{"formula": "tetragonal BaO2 (001)/normal spinel MgIn2S4 (100) interface", "xc": "r2SCAN+rVV10", "work per unit area to separate the interface into two free surfaces [J/m2]": 0.324, "minimum interfacial distance [Å]": 2.34, "dipole-induced potential shift at the interface [eV]": -1.21}
{"formula": "GdFeO3-type SrRuO3 (101) on zinc-blende BN (100)", "xc": "r2SCAN+rVV10 with HSE06 band edges", "remark": "this method failed a lab check: a barrier's change between two metals on one substrate", "Schottky barrier to the conduction band [eV]": 4.43, "Schottky barrier to the valence band [eV]": 1.37}
{"formula": "cubic TiN (100) on cubic Si (100), lattice match 4", "measured": "TiN on Si: Schottky barrier for electrons = 0.55 eV ((100) face, n-type, polycrystalline contact, I-V), Schottky barrier for holes = 0.57 eV ((111) face, p-type, I-V)", "xc": "r2SCAN+rVV10 with HSE06 band edges", "remark": "this method failed a lab check: a barrier's change between two metals on one substrate", "Schottky barrier to the conduction band [eV]": 0.966, "Schottky barrier to the valence band [eV]": 0.149}
{"formula": "LiSr2Ni16", "sg": "R3m, No. 160", "xc": "r²SCAN", "bulk modulus [GPa]": 132}
{"formula": "rhombohedral KLaS2 (0001) on an orthorhombic Bi2O2S (110) substrate", "xc": "r2SCAN+rVV10 with HSE06 band edges", "VBO (KLaS2 − Bi2O2S) [eV]": 0.394, "CBO (KLaS2 − Bi2O2S) [eV]": 2.50}
{"formula": "Ni (001) on a Zr-terminated SrZrO3 (101) (orthorhombic perovskite type) substrate", "xc": "r2SCAN+rVV10 with HSE06 band edges", "Schottky barrier to the conduction band [eV]": 2.27}
{"formula": "orthorhombic MoO3 (100)/tetragonal BaTiO3 (210) interface, lattice match 2", "xc": "r2SCAN+rVV10", "work per unit area to separate the interface into two free surfaces [J/m2]": 0.539, "minimum interfacial distance [Å]": 2.71, "dipole-induced potential shift at the interface [eV]": 2.10}
{"formula": "ZnO/MgxZn1−xO (x = 0.125) interface on a (0001) In0.3125Al0.6875N substrate", "xc": "HSE06 + spin-orbit coupling", "CBO (Mg0.125Zn0.875O − ZnO) [eV]": 0.170, "theoretical energy gap of ZnO [eV]": 2.47, "theoretical energy gap of Mg0.125Zn0.875O [eV]": 2.74}
{"formula": "Pnma SrCaGe(001) on P21/c ZnAs2(100)", "xc": "r2SCAN+rVV10 with HSE06 band edges", "VBO (SrCaGe − ZnAs2) [eV]": 0.370, "CBO (SrCaGe − ZnAs2) [eV]": 0.346}
{"formula": "high-temperature hexagonal BaAl2O4 (0001)/orthorhombic KCuO2 (010) interface", "xc": "r2SCAN+rVV10", "work per unit area to separate the interface into two free surfaces [J/m2]": 1.47, "minimum interfacial distance [Å]": 1.89, "dipole-induced potential shift at the interface [eV]": 3.67}
{"formula": "body-centered cubic Na (110)/cubic TiPtSn (110) interface", "xc": "r2SCAN+rVV10", "remark": "this method failed a lab check: work of separation", "work per unit area to separate the interface into two free surfaces [J/m2]": 1.48}
{"formula": "Fdd2 Sr3P4(010) on P42/mnm TiO2(100)", "xc": "r2SCAN+rVV10 with HSE06 band edges", "VBO (Sr3P4 − TiO2) [eV]": 2.68, "CBO (Sr3P4 − TiO2) [eV]": 0.802}